formula & space group & case & functional & remark & result \\
\hline
zirconia & No. 29 & Au_Zr defect & hybrid DFT (HSE06) & - & maximum stable charge state 1 e; lowest stable charge state -3 e \\
gaseous CH3C(CH2)CH3 & - & at 10 Pa with 100 Pa N2 as the bath gas & unimolecular rate theory on ωB97M-V//PBE0-D3(BJ) & this method missed its lab check on main-group rates; faster routes may be missing & upper bound on the total one-step unimolecular decomposition rate constant, as log10(k/s⁻¹), at 100 °C -34.2; upper bound on the total one-step unimolecular decomposition rate constant, as log10(k/s⁻¹), at 200 °C -23.3; upper bound on the total one-step unimolecular decomposition rate constant, as log10(k/s⁻¹), at 300 °C -16.1; upper bound on the total one-step unimolecular decomposition rate constant, as log10(k/s⁻¹), at 400 °C -11.1; temperature for an upper-limit total one-step unimolecular decomposition rate of 0.01 s⁻¹ 705 °C \\
Ca4Rh3H12 & No. 229 & r²SCAN geometry & LAK + Boltzmann transport with a constant mean free path & the same calculation in r2SCAN missed its lab check; the mean Hall coefficient's sign depends on the scattering that is assumed & ordinary RH (295 K, B → 0) -0.894 ×10⁻¹⁰ m³/C \\
aqueous reaction of OH⁻ and N(CH3)4⁺ with Si(NHSiH3)2(OH)-NHSiH3 (a model cluster for Si3N4) that breaks the Si–N bond & - & extra explicit H2O: 3, etchant: 1 mol/L, preassociated, mechanism: associative & ωB97M-V/C-PCM//B3LYP-D4 & this method missed its lab check; ωB97M-V's Si-N barriers are far below those from measured etch rates & effective activation Gibbs energy at 25 °C (maximum rise above the lowest preceding minimum, reactants included) 63.3 kJ/mol; log₁₀(k_TST/s⁻¹) per bond (25 °C, [preassociated etchant] = 1 M) 1.7 \\
the gas-phase ion-pair formation e⁻ + MoCl4I → MoCl3I⁺ + Cl⁻ + e⁻ & - & - & ωB97M-V//ωB97X-D3(BJ) & not checked against measurements & thermochemical threshold Eth(0 K) 6.85 eV \\
clean Cu(111) surface & - & MoCl5 adsorbed on a full inhibitor layer of acetylacetone (enol) (bound by Hacac → C5H7O2* + ½ H2; 2.7 per nm²), surface cell area 1.48 nm² & rev-vdW-DF2//r2SCAN+rVV10 & not checked against measurements; the inhibitors move aside, over an unknown barrier & molecular adsorption energy (negative if bound) -2.92 eV \\
two-atom system of uncharged Ne and Si in free space & - & lowest-energy state found, with respect to the isolated atoms & scalar-relativistic LDA & not checked against measurements & pair potential V(r) at r = 0.35 Å 936.3 eV; pair potential V(r) at r = 0.4 Å 668.7 eV; pair potential V(r) at r = 0.45 Å 495.8 eV; pair potential V(r) at r = 0.5 Å 381.2 eV; pair potential V(r) at r = 0.6 Å 245.6 eV; pair potential V(r) at r = 0.7 Å 146.6 eV \\
hydroxylated α-Al2O3(0001), with 15.3 bridging OH per nm² & - & band of the O-H stretch of hydrogen-bonded OH bonded to two Al (the 3rd highest in wavenumber of 3 such; one mode per cell) at the reacting site after the step O-H* + SiMe3Cl → O-SiMe3* + HCl, 1.4 nm² cell & r2SCAN+rVV10 & such values missed their lab check in r2SCAN+rVV10; the product may have lower forms & harmonic frequency 3720 cm-1; ν̃_harm with H replaced by ²H 2708 cm-1 \\
Mg substituting for one Al atom at a depth of 4.9 Å in Al/Sc-terminated Al3Sc(111) & - & - & rev-vdW-DF2 & this method missed its lab check on pure metals & ΔE_sub (Mg from Mg(s), Al to Al(s)) 0.58 eV \\
gaseous Pt(PF3) & - & name: (trifluorophosphine)platinum & ωB97M-V//ωB97X-D3(BJ) & not checked against measurements; unsure, as CCSD(T) disagrees & vertical IE 8.84 eV; first adiabatic ionization energy 8.50 eV \\
amorphous InGaZnO4 of low density (4.75 g/cm³) & - & O atom (neighbours Ga at 1.85 Å (which has 4 O), Zn at 1.89 Å (3 O), In at 2.27 Å (4 O); 3.57 Å from the defect) at an O vacancy holding one H (charge 0; as H on metal; the missing O was bonded to 2 In and 1 Ga; nearest metals Ga at 1.7 Å, In at 2.7 Å, Zn at 3.3 Å, Ga at 3.3 Å and In at 3.4 Å) & LAK on r2SCAN geometries & a learned potential made the glass & s-like net spin within the atom's PAW radius 0.008 electrons; p-orbital spin population in the atom's PAW sphere 0.057 electrons \\
a-SiO2 (4.1 OH/nm²) & - & O atom (in a molecule with no bond to the surface; bonded to H and C; donating an H bond to O) of intact adsorbed EtCOOH, surface coverage 0.69 nm⁻² & r2SCAN ΔSCF on r2SCAN+rVV10 geometries & not checked against measurements; one small patch, and a learned potential made the glass; the surface is metastable, as it has a lower form & core-level O 1s binding-energy shift (relative to O bonded to H and C in gaseous EtCOOH) -0.81 eV; initial-state part of the O 1s shift (relative to O bonded to H and C in gaseous EtCOOH) 0.20 eV; final-state (screening) part of the O 1s shift (relative to O bonded to H and C in gaseous EtCOOH) -1.01 eV \\
amorphous mixed oxide of indium, gallium and zinc in the atomic proportions 2:1:1 & - & O atom (bonded to 3 In and 1 Zn; 3.26 Å from the defect) at interstitial H (charge -1; as a hydroxyl; nearest metals Zn at 2.1 Å, Zn at 2.3 Å, Ga at 2.3 Å, In at 2.7 Å and In at 3.0 Å) & HSE06 on r2SCAN geometries & such values missed their lab check; a learned potential made the glass; it may ionize in a larger cell; metals trap two of the electrons, and in HSE06 such forms are almost never as stable as charge +1 & C_Q(¹⁷O) 3.85 MHz \\
interface between SiO2 and Si(001) & - & Si dangling bond (backed by three Si, a centre of the Pb family) near the interface, 0.9 Å into the Si from interface 1, total charge +1, reaction: Si-H + H on an anion → bare Si + H2 & HSE06 + transition-state theory with a kT/h prefactor & one path at one site in one model; the H2 is bound to the site; may include a change elsewhere in the stack; the reactants have a lower arrangement; this method missed its lab check & log10(kf/s⁻¹) with zero-point energy correction at 125 °C 2.7; log10(kf/s⁻¹) with zero-point energy correction at 400 °C 7.1 \\
gas-phase reaction Sn(SMe)4 → Sn(SMe)3 + SMe & - & - & r2SCAN-D4//PBE0-D3(BJ) & not checked against measurements & bond dissociation enthalpy (BDE) at 298 K 252.9 kJ/mol \\
gaseous WCp2 & - & name: bis(cyclopentadienyl)tungsten & B2GP-PLYP-D3(BJ)//ωB97X-D3(BJ) & not checked against measurements & vertical IE 5.94 eV; first adiabatic ionization energy 5.86 eV; vertical first electron affinity 0.47 eV; adiabatic electron affinity EA_ad 0.56 eV; vertical electron detachment energy of the anion 0.49 eV \\